Crystal, Symmetry, System, Theory, Average outward relaxation of the first-neighbor shell around the defect [Å], Maximum atomic displacement in the host lattice [Å]
CuTa4Te4Se4, F-43m, "neutral Se vacancy, 52-atom supercell", r²SCAN, -0.132, 0.136
Pt3SeTe5, P31m, "neutral Te vacancy (site 2 of 2), 27-atom supercell", r²SCAN, 0.106, 0.202
Al2Sc3YN6, P2/m, "neutral Y on the Sc site (site 2 of 2), 24-atom supercell", r²SCAN, 0.072, 0.092
Zn3Ti2Hf, P4/mmm, "neutral Zn on the Ti site, 24-atom supercell", r²SCAN, -0.046, 0.087
CuRh2Sr3, R-3c, "neutral Sr vacancy, 24-atom supercell", r²SCAN, 0.219, 0.940
InSrBa2O, P4/mmm, "neutral Ba vacancy, 40-atom supercell", r²SCAN, 0.136, 0.431
Mo3V4, R-3m, "neutral vanadium vacancy (site 2 of 2), 28-atom supercell", r²SCAN, -0.020, 0.099
Cr2CeCSi2, P4/mmm, "neutral Cr on the Si site, 24-atom supercell", r²SCAN, -0.023, 0.125